DFT results

LaNi2PO (Cmcm) | HSE06 | min. optical phonon freq. at Γ (imag. as negative): 75.15 cm^-1
Li3PSe4 (I-42m) | PBEsol | min. optical phonon freq. at Γ (imag. as negative): 43.41 cm^-1 | average ε_∞: 5.404 | n_∞ (orientational average): 2.325 | birefringence Δn (n_e − n_o): 0.099
AlPSiS (P3m1) | rev-vdW-DF2 | min. optical phonon freq. at Γ (imag. as negative): 93.04 cm^-1
Pd5Hf (Cmmm), on the lattice of Pd5Zn | PBEsol | min. optical phonon freq. at Γ (imag. as negative): 127.7 cm^-1
B4P2AsSb (Pmm2) | PET-MAD-S 1.6 (machine-learned potential) | min. optical phonon freq. at Γ (imag. as negative): 134.8 cm^-1
PtTe (R-3m), +1.6% biaxial strain in the (0001) plane, other dimensions held | rVV10 | min. optical phonon freq. at Γ (imag. as negative): 76.23 cm^-1
Mn5Os (Cmmm) | r2SCAN (remark: doubtful: it relaxed to a cell whose proportions differ from the given one's by over 8%) | min. optical phonon freq. at Γ (imag. as negative): 157.3 cm^-1
In3Ga2P2Sb3 (C2), -1.6% biaxial strain in the (010) plane | MACE-MPA-0 (machine-learned potential) | min. optical phonon freq. at Γ (imag. as negative): 58.31 cm^-1